DFT results

GeRu2O6 [P-31m] | GGA-PBEsol | lowest optical phonon at the zone centre (negative if imaginary): 110.9 cm⁻¹
InBiAu [F-43m, no. 216] | r²SCAN | formation energy: -0.07 eV/atom
V4NiPd [Cmmm], -3% biaxial strain in the (001) plane | GGA-PBEsol | volume: 12.6 Å³/atom
Zn$_{4}$Pd$_{3}$NiAs$_{4}$ [P-43m, no. 215] | MACE-MPA-0 (machine-learned potential) | shear modulus (Hill average): 13.62 GPa | Young's modulus (Hill average): 39.03 GPa | highest zone-centre vibration of the computed cell: 180.9 cm⁻¹ | energy of mixing from NiZnAs and PdZnAs in the F-43m structure: -6.708 meV/atom | Poisson's ratio (Hill average): 0.433 | longitudinal speed of sound in a polycrystal: 3.909 km/s
PbPd$_{2}$Mn [Fm-3m, no. 225], +2.4% (001) biaxial strain | LAK | density of states within about 0.2 eV of the Fermi level: 0.427 states/eV per atom | mean Fermi velocity: 7.165 10⁵ m/s | spin polarisation near the Fermi level: -11.18 % | largest spin moment on one atom: 4.325 μB | mean in-plane stress, positive in tension: 0.974 GPa
PdNiMg$_{2}$ [Fm-3m, no. 225] | SCAN+rVV10 | formation energy: -0.45 eV/atom
RbCaH3 [Pm-3m] | DFT-LDA | lowest optical phonon at the zone centre (negative if imaginary): 108.3 cm⁻¹
tetragonal SrC$_{2}$, +2.4% (110) biaxial strain | GGA-PBEsol | calculated band gap: 1.51 eV
Ru$_{3}$Ir [Pm-3m, no. 221] | BLYP (remark: doubtful: it includes the strain energy of another functional's geometry) | formation energy: 0.08 eV/atom
Ga$_{2}$InSbAs$_{2}$ [Cm, no. 8] | MS2 (remark: doubtful: it includes the strain energy of another functional's geometry) | formation energy: -0.23 eV/atom
CuHgSe$_{2}$ [P3m1, no. 156] | PET-OMAD-S (machine-learned potential) | shear modulus (Hill average): 12.08 GPa | Young's modulus (Hill average): 33.95 GPa | elastic constant C11: 70.48 GPa | elastic constant C12: 49.47 GPa | elastic constant C13: 50.26 GPa | elastic constant C33: 106.0 GPa
NiIrGeSi [Pmc2$_{1}$, no. 26] | GGA-PBEsol | formation energy: -0.47 eV/atom
Sn5GeSi4C2 [Cm] | PET-OMAD-S (machine-learned potential) | bulk modulus: 74 GPa
Cu$_{2}$BaAs$_{2}$ [P4/nmm, no. 129] | OFR2 | density of states within about 0.2 eV of the Fermi level: 0.394 states/eV per atom
Co$_{3}$KCs$_{2}$Se$_{6}$ [C2/m, no. 12], +2.4% biaxial (100) strain at constant perpendicular cell length | HSE | calculated smallest direct gap: 1.702 eV | energy relative to the unstrained cell: 9.962 meV/atom | mean in-plane stress, positive in tension: 2.749 GPa
RbCdSbBr3Cl3 [P1] | GGA-PBEsol | lattice constant a: 6.991 Å | lattice constant b: 7.007 Å | lattice constant c: 7.323 Å | density: 3.552 g/cm³ | mean distance to the nearest neighbour: 2.742 Å
Hf2SnN [R-3m], on the lattice of Ti2SnN | HSE (remark: without LO-TO splitting) | highest zone-center phonon: 649 cm-1
GaCuHf$_{4}$C$_{2}$ [P-6m2, no. 187] | rMS-RPBEl (remark: doubtful: it includes the strain energy of another functional's geometry) | formation energy: -0.64 eV/atom
PdLa$_{2}$Mg$_{2}$ [I4/mmm, no. 139], +1.5% (001) biaxial strain | HSE | energy relative to the unstrained cell: 2.286 meV/atom | mean in-plane stress, positive in tension: 0.804 GPa
full-Heusler SnPd$_{2}$Hf | MACE-MPA-0 (machine-learned potential) | formation energy: -0.71 eV/atom
Al$_{2}$GaB$_{2}$Sb$_{5}$ [Imm2, no. 44] | GGA-PBEsol | shear modulus (Hill average): 37.28 GPa | Young's modulus (Hill average): 94.44 GPa | Poisson's ratio (Hill average): 0.267 | Vickers hardness (empirical estimate): 5.630 GPa | longitudinal speed of sound in a polycrystal: 4.748 km/s | transverse speed of sound in a polycrystal: 2.679 km/s
TaLaMg$_{2}$O$_{6}$ [P2$_{1}$/c, no. 14] | GGA-PBEsol | shear modulus (Hill average): 71.29 GPa | Young's modulus (Hill average): 184.7 GPa | Poisson's ratio (Hill average): 0.296 | longitudinal speed of sound in a polycrystal: 6.250 km/s | transverse speed of sound in a polycrystal: 3.366 km/s
Al$_{2}$NbTi [Fm-3m, no. 225] | DFT-LDA | volume: 15.7 Å³/atom
Heusler FeCo2Ge [Fm-3m], +2.4% uniaxial strain along [110], other dimensions held | WC | density of states within about 0.2 eV of the Fermi level: 1.102 states/eV per atom | mean Fermi velocity: 2.128 10⁵ m/s | spin polarisation near the Fermi level: -64.85 % | largest spin moment on one atom: 2.840 μB
GaScZnSe$_{3}$Te [P1, no. 1] | SevenNet-l3i5 (machine-learned potential) | shear modulus (Hill average): 11.31 GPa | Young's modulus (Hill average): 29.58 GPa | Poisson's ratio (Hill average): 0.308 | longitudinal speed of sound in a polycrystal: 3.037 km/s | transverse speed of sound in a polycrystal: 1.600 km/s | elastic Debye temperature: 172.9 K
GaZnNO [Pmc2$_{1}$, no. 26], with the lattice vectors of ZnAlNO | rVV10 | calculated smallest direct gap: 1.400 eV
Cr$_{3}$Sr$_{2}$As$_{2}$O$_{2}$ [I-4m2, no. 119] | r²SCAN (remark: without LO-TO splitting) | highest zone-center phonon: 467 cm-1
Sb$_{4}$S$_{4}$I$_{3}$Cl [Cm, no. 8], with the lattice vectors of Sb$_{4}$Se$_{4}$I$_{3}$Cl | r²SCAN+D3(BJ) | mean distance to the nearest neighbour: 2.756 Å | mean distance from the S site to its 3 nearest neighbours: 2.696 Å
Sc$_{2}$GeTe [R3m, no. 160] | MS0 | volume: 23.6 Å³/atom
MgNaBN$_{2}$ [I-4m2, no. 119], -2.25% [001] uniaxial strain | r²SCAN | lattice constant a: 4.114 Å | lattice constant c: 8.652 Å | density: 1.954 g/cm³ | mean distance to the nearest neighbour: 1.689 Å | shortest distance from B to its first shell of neighbours: 1.338 Å | longest distance from B to its first shell of neighbours: 1.338 Å
L12 AgCu3 [Pm-3m], on the lattice of PdCu3 | DFT-LDA | calculated band gap: 0.00 eV
MgCaO$_{2}$ [P4/nmm, no. 129] | B3PW91 | calculated band gap: 4.64 eV